Simulation summary

r2SCAN run on triclinic KAsO3 (space group P-1) finished: effective mass of electrons = 0.64 m₀
r2SCAN+rVV10 run on orthorhombic RhBr2Cl (space group Fddd) finished: Rh-site Vzz = -0.77 ×10²¹ V/m², η of the EFG at Rh = 0.78, Br-site Vzz = -45.1 ×10²¹ V/m², η of the EFG at Br = 0.25, magnitude of the Br quadrupole coupling constant = 337 MHz, highest NQR transition frequency for Br = 170 MHz
r2SCAN run on orthorhombic MgRb2H4 (space group Pnma) finished: mean Bader effective charge QB of Rb = 0.81 e, mean Bader effective charge QB of Mg = 1.60 e, mean Bader effective charge QB of H = -0.80 e
r2SCAN+U run on monoclinic NH4NiGa2(PO4)3·2H2O (space group C2/c) finished: number of 2p electrons per nitrogen atom in filled states = 4.2, VBM-referenced center of mass of the occupied N 2p partial DOS = -7.23 eV, number of 1s electrons per hydrogen atom in filled states = 0.4, VBM-referenced center of mass of the occupied H 1s partial DOS = -7.21 eV, number of 3d electrons per nickel atom in filled states = 8.2, VBM-referenced center of mass of the occupied Ni 3d partial DOS = -2.02 eV
r2SCAN+U run on Li3Mo(PO4)2 (space group C2/m) finished: average atomic basin volume of lithium from Bader analysis = 3.2 Å^3, average atomic basin volume of molybdenum from Bader analysis = 12.4 Å^3, average atomic basin volume of phosphorus from Bader analysis = 2.8 Å^3, average atomic basin volume of oxygen from Bader analysis = 14.2 Å^3
r2SCAN run on NaMoO2(PO4) (space group P21/c) finished: electron density-of-states effective mass = 13 m₀, effective density of states in the conduction band at 300 K = 1.1e+21 per cm³, energy separation to the next conduction band = 0.00 eV, mh = 10 m₀, mh* (DOS) = 7.1 m₀, Nv at 300 K = 4.7e+20 per cm³
r2SCAN+U run on orthorhombic MgMn2P2O8 (space group Amm2) finished: antiferromagnetic transition temperature = 16 K, molecular-field ordering temperature = 73 K, Weiss temperature θW = -83 K
r2SCAN run on Y2PdGa2 (space group P4/mbm) finished: atomic volume = 21 Å3/atom